Calculated properties

formula & symmetry & system & method & remark & theoretical band gap [eV] \\
\hline
L12 TaRh3 & Pm-3m & - & MS-PBEl & - & 0.00 \\
Sn4Au5Cu & - & (110) film, ca. 12 Å thick, outermost tin exchanged for silver & PBEsol & - & 0.00 \\
trigonal PtLaSbO6 & P312 & - & HSE06 & - & 4.24 \\
monoclinic Sn3TiS7Se & Pm & sheet, 2-layer slab & LDA & doubtful: the gap is so narrow that the bands may be crossed or inverted & 0.09 \\
orthorhombic Mo3TaSe8 & Pmm2 & - & r2SCAN+rVV10 & - & 0.00 \\
(010)-oriented orthorhombic GaMnMg2N4 surface & Pmn21 & t_film = 11.4 Å & HISS & - & 2.15 \\
orthorhombic GaZnAu2La & F222 & - & HSE06 & - & 0.00 \\
(11-20)-oriented trigonal Pt2YBaP2 surface & P-3m1 & t_film = 6.2 Å & HSE12s & - & 0.00 \\
(100)-oriented tetragonal SnCrO4 surface & I-4m2 & t_film = 3.8 Å & HISS & - & 3.23 \\
(010)-oriented monoclinic InZnAgTe3 surface & Cm & t_film = 6.7 Å & HSE06 & - & 1.75 \\
YAgSe2 & P-3m1 & - & HISS & - & 2.38 \\
(101)-oriented tetragonal NiIr4Y5 surface & P4/mmm & t_film = 9.8 Å & HSE06 & - & 0.00 \\